Simulation summary

## Pb2Mg2SSe3 (P4mm, #99), at 1.5 GPa
HSE06 results
theoretical bandgap: 1.47 eV

## Ca4PbSeI2 (P2/m, #10)
PBEsol results
theoretical bandgap: 0.00 eV

## K2MgBr2Cl2 (I4/mmm, #139)
PET-MAD-S 1.6 (machine-learned potential) results
bulk modulus: 23 GPa

## FeSb2O6 (P-31m, #162), P-31m order with 33% unlike pairs
r2SCAN results
net magnetization: 0.46 μB per atom